monoclinic CsSrTaSe4 in P2_1/m, no. 11 was studied in r²SCAN+rVV10, where its computed lowest direct bandgap equals 2.39 eV and its computed band gap including spin-orbit coupling equals 2.31 eV.

Ba2SnSb2 in Cmc21 was studied in HSE06, where its computed lowest direct bandgap equals 0.86 eV, its computed band gap including spin-orbit coupling equals 0.34 eV and its computed smallest direct gap including spin–orbit coupling (SOC) equals 0.80 eV.

trigonal KScSnF6 in P3, no. 143 was studied in HSE06, where its computed lowest direct bandgap equals 6.01 eV, its computed band gap including spin-orbit coupling equals 5.74 eV and its computed smallest direct gap including spin–orbit coupling (SOC) equals 5.97 eV.

monoclinic Tl3CuCd2F9 in C2/m, no. 12 was studied in HSE06, where its computed lowest direct bandgap equals 4.24 eV and its computed band gap including spin-orbit coupling equals 4.11 eV.